Compound & Symmetry & Theory & Result \\
\hline
C2Br2F4 & P21/c & r2SCAN+rVV10 & mean Bader basin volume (C) 4.2 Å³; mean Bader basin volume (Br) 35.1 Å³; mean Bader basin volume (F) 14.7 Å³ \\
TiRuRhGa & F-43m & r2SCAN & mean Bader basin volume (Ti) 8.8 Å³; mean Bader basin volume (Ru) 17.5 Å³; mean Bader basin volume (Rh) 17.4 Å³; mean Bader basin volume (Ga) 11.7 Å³ \\
Ca$_{2}$InBr$_{5}$ & Cmcm & r2SCAN+rVV10 & mean Bader basin volume (Ca) 13.7 Å³; mean Bader basin volume (In) 33.7 Å³; mean Bader basin volume (Br) 39.9 Å³ \\
Sc4Hf3TiN8 & R-3m & r2SCAN & mean Bader basin volume (Sc) 8.8 Å³; mean Bader basin volume (Hf) 10.6 Å³; mean Bader basin volume (Ti) 8.5 Å³; mean Bader basin volume (N) 13.0 Å³ \\
Pb$_{3}$Ga$_{3}$SbSi$_{2}$O$_{14}$ & P321 & r2SCAN & mean Bader basin volume (Pb) 21.5 Å³; mean Bader basin volume (Ga) 8.2 Å³; mean Bader basin volume (Sb) 8.7 Å³; mean Bader basin volume (Si) 2.9 Å³; mean Bader basin volume (O) 14.6 Å³ \\
K$_{4}$SrU$_{3}$O$_{12}$ & Im-3m & r2SCAN & mean Bader basin volume (K) 19.3 Å³; mean Bader basin volume (Sr) 16.2 Å³; mean Bader basin volume (U) 14.3 Å³; mean Bader basin volume (O) 16.1 Å³ \\
α-Ba$_{2}$ZrF$_{8}$ & - & r2SCAN & mean Bader basin volume (Ba) 22.8 Å³; mean Bader basin volume (Zr) 9.2 Å³; mean Bader basin volume (F) 13.4 Å³ \\
Sn$_{2}$SeS$_{3}$ & Pmn2$_{1}$ & r2SCAN+rVV10 & mean Bader basin volume (Sn) 14.9 Å³; mean Bader basin volume (Se) 30.2 Å³; mean Bader basin volume (S) 28.0 Å³ \\